formula, system, method, remark, result
a-InGaZnO (In:Ga:Zn = 1:3:6), "O atom (neighbours Zn at 1.87 Å (which has 4 O), In at 2.05 Å (5 O), In at 2.07 Å (6 O); 2.4 Å from the defect) at interstitial H (charge -1; as H on metal; nearest metals Ga at 1.6 Å, Zn at 2.1 Å, In at 2.7 Å, Zn at 3.2 Å and Ga at 3.3 Å)", HSE06 ΔSCF on r2SCAN geometries, "not checked against measurements; a learned potential made the glass; usually not the lowest form at this charge; includes a lasting rearrangement of the glass; without the cell's charged background, about 0.2 eV higher per unit of positive charge", core-level O 1s binding-energy shift (relative to its element's mean in the defect-free film) -0.84 eV
clean Mo(110) surface, "Mo(CO)6 adsorbed on a full inhibitor layer of ethanethiol (bound by EtSH → C2H5S* + ½ H2; 5.9 per nm²), lateral cell area: 1.54 nm²", r2SCAN+rVV10, not checked against measurements, molecular adsorption energy (negative if bound) -0.46 eV
[OsO4](aq), "tetrahedral coordination, spin singlet", B3LYP-D4/C-PCM with no outer waters, -, zero-point energy 33.2 kJ/mol; harmonic wavenumber of the symmetric stretch of the bonds to Os 1018 cm-1; coordination number of Os 4
clean monoclinic ZrO2(-111), "ordered monolayer of the sulfonic acid C12H26O3S (R-SO3H → RSO3* + H*, R = dodecyl, H* on a surface anion), 2.25 molecules per square nanometre, with 1 in the computational cell", rev-vdW-DF2, this kind of calculation missed its lab check, "monolayer thickness (from the uncoated surface's top atom to the molecules', not counting H) 8.0 Å"